DFT results

Q: What does rev-vdW-DF2//r2SCAN+rVV10 give for the reaction O-H* + ZrCl4 → O-ZrCl3* + HCl (first ligand exchange) on hydroxylated In₂O₃(111) surface of the bixbyite phase, with 3.4 bridging OH per nm² (1.78 nm² cell) (remark: not checked against measurements; includes a rearrangement of the surface)?
A: The reactant Ead (negative for exothermic adsorption) is -2.41 eV.

Task: estimate the ωB97M-V//ωB97X-D3(BJ) result for the gas-phase oxidative addition Pt(CH3)2(CO)2 + Si2H6 → Pt(SiH3)2(CH3)2(CO)2 (remark: this method missed its lab check on activation energies).
Answer: H(TS) − H(separated reactants) at 298 K on the singlet (S = 0) surface 82.1 kJ mol⁻¹

Q: What does r2SCAN with a full core hole give for an O atom (neighbours Ga at 1.75 Å (which has 3 O), Ga at 1.81 Å (4 O); 2.66 Å from the defect) at an O vacancy (charge +2; the missing O was bonded to 3 Ga; nearest metals Ga at 2.4 Å, Ga at 2.5 Å, Ga at 2.7 Å, Ga at 3.1 Å and Ga at 3.7 Å) in Ga₂O₃ (amorphous) (1 eV broadening, energy scale calibrated to ZnO's measured peak) (remark: such values missed their lab check; a learned potential made the glass; includes a lasting rearrangement of the glass)?
A: The oxygen K-edge photoabsorption onset (defined by σ reaching 0.25 Mb) is 530.46 eV, the center of gravity of the O K-edge absorption from 528 to 548 eV is 538.41 eV, the photon energy of the 1st of 4 absorption maxima at the oxygen K edge is 531.0 eV, the E_peak (O K-edge XAS, 2nd of 4 peaks) is 533.1 eV, the O K-edge XANES peak position (peak 3 of 4) is 537.8 eV and the O K-edge XANES peak energy (peak 4 of 4) is 540.7 eV.

Task: estimate the r2SCAN meta-GGA result for Y- and H-doped o-ZrO₂ (Pca2₁), Y on 3.12% of cation sites and H on 1.56% of anion sites (stress-free, one quasi-random Zr31YO63H cell) (remark: not checked against measurements).
Answer: ε∞ (mean) 5.01